| formula | space group | case | experiment | theory | remark | result |
|---|---|---|---|---|---|---|
| nickel monoaluminide (110) | Pm-3m | unreconstructed surface | - | LDA on rescaled PBEsol geometries | not checked against measurements | surface energy 1.9 J/m2 |
| isolated slab of 6 cation layers cleaved from bulk brookite TiO2 parallel to (001) | - | hkl for a 9.2 × 5.4 × 5.1 Å cell, adsorbate-free, in-plane cell optimized, areas quoted as cleaved | - | PBEsol on r2SCAN+rVV10 geometries | not checked against measurements | surface energy (mean of both faces) 1.0 J/m2; magnitude of the difference between its faces' vacuum levels 0.00 eV |
| unsupported 6-cation-layer Hf0.5Zr0.5O2 (100) slab cleaved from the monoclinic P21/c phase | - | strained -3% along both in-plane axes, Hf and Zr on alternating atomic planes, nothing adsorbed | - | r2SCAN+rVV10 | not checked against measurements | surface energy (mean of both faces, relative to the equally strained crystal) 2.2 J/m2; energy relative to the bulk monoclinic (P21/c) phase without strain 658.8 meV per cation; energy of the equally strained crystal that it was cut from relative to the bulk monoclinic (P21/c) phase without strain 75.0 meV per cation; magnitude of the difference between its faces' vacuum levels 0.00 eV |
| a free-standing (110) film of 7 cation layers cut from monoclinic (P21/c) ZrO2 | - | bare | - | LDA on r2SCAN+rVV10 geometries | not checked against measurements | surface energy (mean of both faces) 1.8 J/m2; energy relative to the bulk monoclinic (P21/c) phase 617.3 meV per cation; magnitude of the difference between its faces' vacuum levels 0.06 eV |
| freestanding HfO2 membrane with (110) faces and 6 cation layers, derived from the tetragonal P42/nmc polymorph | - | Miller indices referred to a 3.6 × 3.6 × 5.2 Å cell, under -1.5% biaxial strain, clean surfaces | - | PBEsol on r2SCAN+rVV10 geometries | not checked against measurements; it may have no barrier to the lower form; only metastable | surface energy (mean of both faces, relative to the equally strained crystal) 1.8 J/m2; energy relative to the bulk monoclinic (P21/c) phase without strain 633.0 meV per cation; magnitude of the difference between its faces' vacuum levels 0.00 eV |
| (110) slab in vacuum with 6 cation layers cleaved from bulk rock-salt AlN (space group Fm-3m) | - | clean surface | - | HSE06 on r2SCAN+rVV10 geometries | not checked against measurements | surface energy (mean of both faces) 3.5 J/m2; energy relative to the bulk wurtzite (P63mc) phase 1147.5 meV per cation; energy of the crystal that it was cut from relative to the bulk wurtzite (P63mc) phase 313.3 meV per cation; magnitude of the difference between its faces' vacuum levels 0.01 eV |
| molybdenum (523) | Im-3m | unreconstructed (211) vicinal | Mo (bcc, Im-3m): mean surface energy 2.2 J/m² | LDA on rescaled PBEsol geometries | not checked against measurements | surface energy 3.5 J/m2 |
| a free-standing (11-20) film of 3 cation layers cut from α (corundum, R-3c) Ga2O3 | - | indexed on a 5.0 × 5.0 × 13.4 Å cell, bare | - | r2SCAN on r2SCAN+rVV10 geometries | not checked against measurements; it may have no barrier to the lower form; only metastable | surface energy (mean of both faces) 1.7 J/m2; energy relative to the bulk β (C2/m) phase 702.6 meV per cation; magnitude of the difference between its faces' vacuum levels 0.00 eV |
| scandium monosilicide (110) | Cmcm | outer planes as cut: Sc/Si/Si/Sc at depths of 0.0/1.0/1.6/2.7 Å, axes: 4.0 × 9.9 × 3.7 Å | - | RPBE//rev-vdW-DF2 | not checked against measurements | surface energy 1.7 J/m2 |
| (210) slab in vacuum with 16 cation layers cleaved from bulk rock-salt MgO (space group Fm-3m) | - | 2×1 supercell, 4 H2O adsorbed on each surface per 39 Å² cell | - | one-shot HSE06 on r2SCAN+rVV10 orbitals and geometries | the same calculation in r2SCAN+rVV10 missed its lab check | surface energy (mean of both faces, relative to the crystal and free H2O at 0 K) -0.4 J/m2; energy change from the bare film (per H2O taken up, negative if favorable) -1.321 eV |
| dipalladium silicide (20-21) | P-62m | outer planes as cut: Pd/Pd/Si/Pd at depths of 0.0/0.6/0.7/1.0 Å | - | optB88-vdW//rev-vdW-DF2 | not checked against measurements | surface energy (at mid-range chemical potentials) 1.6 J/m2 |
| NiSi | Pnma | (111) surface, outer planes as cut: Ni/Ni/Si/Ni at depths of 0.0/0.3/1.0/1.2 Å, axes: 5.2 × 3.4 × 5.6 Å | - | r2SCAN+rVV10//rev-vdW-DF2 | not checked against measurements | surface energy (at mid-range chemical potentials) 2.4 J/m2 |
| ruthenium monoaluminide (430) | Pm-3m | unreconstructed stepped surface with (110) terraces, edge termination ranked second in stability by PBEsol at midpoint chemical potentials, minimum coordination number 8 (on Ru), Al-deficient by 0.5 atoms per period vs. bulk and terraces | - | LDA on rescaled PBEsol geometries | not checked against measurements | surface energy (chemical potentials midway between the pure elements' limits) 3.1 J/m2 |